Simulation summary

GdOs2Si2 [I4/mmm] by r2SCAN => mean Bader basin volume V_Bader of Gd 16.3 Å³, mean Bader basin volume V_Bader of Os 21.6 Å³, mean Bader basin volume V_Bader of Si 12.4 Å³
CoNi [C2/m] by r2SCAN => mean Bader basin volume V_Bader of Co 10.5 Å³, mean Bader basin volume V_Bader of Ni 10.7 Å³
tetragonal Na6CeO5 (sodium cerium oxide) [I4mm] by r2SCAN => mean Bader basin volume V_Bader of Na 8.9 Å³, mean Bader basin volume V_Bader of Ce 17.4 Å³, mean Bader basin volume V_Bader of O 19.7 Å³
monoclinic Mo-Rh-Pt compound MoRh2Pt2 [C2/m] by r2SCAN => mean Bader basin volume V_Bader of Mo 12.3 Å³, mean Bader basin volume V_Bader of Rh 14.1 Å³, mean Bader basin volume V_Bader of Pt 16.3 Å³
monoclinic Cs2TlBiCl6 (cesium thallium bismuth chloride) [P21/c] by r2SCAN+rVV10 => mean Bader basin volume V_Bader of Cs 39.5 Å³, mean Bader basin volume V_Bader of Tl 30.4 Å³, mean Bader basin volume V_Bader of Bi 20.1 Å³, mean Bader basin volume V_Bader of Cl 35.5 Å³
monoclinic MnGe (manganese germanide) [C2/m] by r2SCAN => mean Bader basin volume V_Bader of Mn 12.5 Å³, mean Bader basin volume V_Bader of Ge 19.8 Å³
tetragonal Hf2MoRu5B2 (hafnium molybdenum ruthenium boride) [P4/mbm] by r2SCAN => mean Bader basin volume V_Bader of Hf 12.2 Å³, mean Bader basin volume V_Bader of Mo 13.6 Å³, mean Bader basin volume V_Bader of Ru 16.2 Å³, mean Bader basin volume V_Bader of B 7.8 Å³
monoclinic TlAc4I5 (thallium actinium iodide) [C2/m] by r2SCAN+rVV10 => mean Bader basin volume V_Bader of Tl 48.0 Å³, mean Bader basin volume V_Bader of Ac 30.4 Å³, mean Bader basin volume V_Bader of I 52.3 Å³
orthorhombic Ta-Nb-V compound Ta5Nb2V [Pbam] by r2SCAN => mean Bader basin volume V_Bader of Ta 18.6 Å³, mean Bader basin volume V_Bader of Nb 17.2 Å³, mean Bader basin volume V_Bader of V 13.7 Å³
monoclinic C4H14Cl2N2O [C2/c] by r2SCAN+rVV10 => mean Bader basin volume V_Bader of C 7.9 Å³, mean Bader basin volume V_Bader of H 4.4 Å³, mean Bader basin volume V_Bader of O 20.1 Å³, mean Bader basin volume V_Bader of N 9.8 Å³, mean Bader basin volume V_Bader of Cl 32.8 Å³
LaScAgAl [F-43m] by r2SCAN => mean Bader basin volume V_Bader of La 23.5 Å³, mean Bader basin volume V_Bader of Sc 14.3 Å³, mean Bader basin volume V_Bader of Ag 28.1 Å³, mean Bader basin volume V_Bader of Al 31.0 Å³
tetragonal Cr2Ni9Sb (chromium nickel antimonide) [P4/mmm] by r2SCAN => mean Bader basin volume V_Bader of Cr 9.8 Å³, mean Bader basin volume V_Bader of Ni 11.4 Å³, mean Bader basin volume V_Bader of Sb 15.7 Å³
rhombohedral NaPb2GaI6 (sodium lead gallium iodide) [R3] by r2SCAN+rVV10 => mean Bader basin volume V_Bader of Na 10.1 Å³, mean Bader basin volume V_Bader of Pb 27.1 Å³, mean Bader basin volume V_Bader of Ga 24.2 Å³, mean Bader basin volume V_Bader of I 52.0 Å³
monoclinic Mn-Cu-Au compound MnCu2Au2 [C2/m] by r2SCAN => mean Bader basin volume V_Bader of Mn 11.0 Å³, mean Bader basin volume V_Bader of Cu 12.1 Å³, mean Bader basin volume V_Bader of Au 19.0 Å³
monoclinic Sr-Rh-Pd compound Sr6RhPd [C2/m] by r2SCAN+rVV10 => mean Bader basin volume V_Bader of Sr 35.8 Å³, mean Bader basin volume V_Bader of Rh 62.0 Å³, mean Bader basin volume V_Bader of Pd 56.1 Å³
cubic Mn2Pt2O7 (manganese platinum oxide) [Fd-3m] by r2SCAN+U => mean Bader basin volume V_Bader of Mn 9.1 Å³, mean Bader basin volume V_Bader of Pt 12.4 Å³, mean Bader basin volume V_Bader of O 10.7 Å³
Y(SeO4)F [C2/m] by r2SCAN => mean Bader basin volume V_Bader of Y 12.0 Å³, mean Bader basin volume V_Bader of Se 8.2 Å³, mean Bader basin volume V_Bader of O 15.9 Å³, mean Bader basin volume V_Bader of F 15.5 Å³
orthorhombic Na3RaAs2 (sodium radium arsenide) [Immm] by r2SCAN+rVV10 => mean Bader basin volume V_Bader of Na 11.0 Å³, mean Bader basin volume V_Bader of Ra 34.9 Å³, mean Bader basin volume V_Bader of As 50.0 Å³
monoclinic AsSe2 [C2/m] by r2SCAN+rVV10 => mean Bader basin volume V_Bader of As 20.3 Å³, mean Bader basin volume V_Bader of Se 27.1 Å³
tetragonal EuPtGe3 (europium platinum germanide) [I4mm] by r2SCAN => mean Bader basin volume V_Bader of Eu 19.7 Å³, mean Bader basin volume V_Bader of Pt 24.2 Å³, mean Bader basin volume V_Bader of Ge 18.9 Å³
CoRhGaAl [F-43m] by r2SCAN => mean Bader basin volume V_Bader of Co 13.7 Å³, mean Bader basin volume V_Bader of Rh 20.1 Å³, mean Bader basin volume V_Bader of Ga 11.4 Å³, mean Bader basin volume V_Bader of Al 5.3 Å³
rhombohedral Cs3Ce3PuSe8 (cesium cerium plutonium selenide) [R-3m] by r2SCAN+rVV10 => mean Bader basin volume V_Bader of Cs 39.0 Å³, mean Bader basin volume V_Bader of Ce 20.9 Å³, mean Bader basin volume V_Bader of Pu 21.6 Å³, mean Bader basin volume V_Bader of Se 39.4 Å³
triclinic PdIBr4 [P-1] by r2SCAN+rVV10 => mean Bader basin volume V_Bader of Pd 15.5 Å³, mean Bader basin volume V_Bader of I 40.7 Å³, mean Bader basin volume V_Bader of Br 33.1 Å³
monoclinic Ba-Pt-In-Sn compound Ba2Pt2In3Sn [Cm] by r2SCAN => mean Bader basin volume V_Bader of Ba 28.3 Å³, mean Bader basin volume V_Bader of Pt 27.6 Å³, mean Bader basin volume V_Bader of In 26.3 Å³, mean Bader basin volume V_Bader of Sn 27.8 Å³